orthorhombic HgIBr in Cmc2_1, no. 36
functional: r²SCAN+rVV10
ρ_calc: 6.35 g/cm³
E_hull (compound itself excluded from the hull): 7 meV per atom
cohesion energy: 1.66 eV/atom

hexagonal MoSeS in P-6m2, no. 187
functional: r2SCAN
r2SCAN high-frequency relative permittivity: 13.25